Q: What does r²SCAN give for Al3 Ba1 Cu2 in P6/mmm, hexagonal?
A: The theoretical Eg is 0.00 eV.

Task: estimate the GGA-PBEsol result for Au2 S3 Si1 in Cmc2₁, orthorhombic.
Answer: calculated density 6.198 g/cc, mean nearest-neighbor separation 2.200 Å, length of lattice vector a 12.23 Å, length of lattice vector b 7.783 Å, cell length c 5.834 Å and average nearest-neighbor distance at the 4-coordinate Au site 2.620 Å

Q: What does PET-MAD-S 1.6 (machine-learned potential) give for Ge2 Ru1 in C2/m, monoclinic?
A: The Hill shear modulus is 87.93 GPa, the aggregate Young's modulus Y (VRH) is 217.3 GPa, the ν (Hill average) is 0.236, the vL (polycrystal) is 5.380 km/s, the polycrystalline transverse sound velocity is 3.164 km/s and the Debye temperature from elastic constants is 418.5 K.

Task: estimate the r²SCAN result for Mo1 Pt3 in Pm3̄m, cubic (on the lattice of CrPt3) (remark: without LO-TO splitting).
Answer: maximum zone-center phonon frequency (no LO-TO splitting) 193 1/cm